DFT results

Formula	Symmetry	Case	Method	Remark	Electron affinity (EA) [eV]	lab value
ordered Ge0.25Si0.75(1 0 0) slab	Pmn2_1	H-terminated 5.9 Å slab	PBE	-	3.06	-
MgSiO3	-	(100) film, about 12 Å thick (on the ordered crystal's own axes), with Se for the outermost O	vdW-DF-C09	-	3.32	-
beta-zirconium nitride chloride	-	ultrathin sheet, number of layers: 2	vdW-DF-cx	-	4.89	-
ordered Sn0.5Ge0.5Te(0 1 0) slab	Cm	4.3 Å thick film	PBEsol	-	3.96	-
Ba2SnPbO6	-	film, in (100) orientation,, around 9 Å in thickness	r2SCAN	-	5.24	-
AlBNP(11-20) slab	P3m1	7.9 Å thick film	PBE	-	3.50	-
ordered Sn0.5Ge0.5S2	P2/m	ultrathin sheet, number of layers: 2	LDA	-	5.73	-
Cu2WP2Cl2	-	ultrathin sheet	HSE06	doubtful	3.47	-
GaSb (gallium antimonide)	-	(1 1 0) face, 6.5 Å thick film	r2SCAN	-	4.55	electron affinity = 4.06 eV (single crystal, (110) face, photoelectric threshold minus gap)
BiSbTe3	C2/m	ultrathin sheet, 1L	PBEsol+D3	-	4.25	-
quartz (silicon dioxide)	P3_221	(0001) face, 5.5 Å thick film	PBEsol	-	4.78	SiO2 (amorphous): electron affinity = 0.9 eV (298 K)
1T-hafnium diselenide	-	ultrathin sheet, number of layers: 4	HSE06	-	4.94	-